First-principles data

According to DFT-r2SCAN, a neutral Bi-on-Cd antisite (site 2 of 2) in CdBiSb (P1) (36-atom cell) has a mean outward displacement of first-shell atoms from the defect site of 0.109 Å and a largest atomic shift in the host crystal of 0.261 Å.
According to DFT-r2SCAN, a neutral O vacancy in Ba2WInO6 (Fm-3m) (30-atom cell) has a mean outward displacement of first-shell atoms from the defect site of -0.149 Å and a largest atomic shift in the host crystal of 0.352 Å.
At the DFT-PBEsol level, a neutral Al monovacancy (next to 4 As) in Al4NAs3 (C2) (48-atom host supercell) shows a mean outward displacement of first-shell atoms from the defect site of -0.499 Å and a largest atomic shift in the host crystal of 0.596 Å.
According to DFT-r2SCAN, a neutral La monovacancy in LaRh2B2N (I4/mmm) (30-atom host supercell) has a mean outward displacement of first-shell atoms from the defect site of 0.104 Å and a largest atomic shift in the host crystal of 0.105 Å.